DFT results

When a SrHCl(001)/LaOS(201) junction is calculated with r2SCAN+rVV10, the work of separation is 0.568 J m-2, the closest atomic contact across the interface is 2.56 Å and the interface dipole is 0.277 eV.
When a SrNbO₃(010)/Sr₂Nb₅O₉(001) junction is calculated with r2SCAN+rVV10, the work of separation is 2.81 J m-2, the closest atomic contact across the interface is 1.99 Å and the ΔΦ (SrNbO₃ relative to Sr₂Nb₅O₉) is 1.17 eV.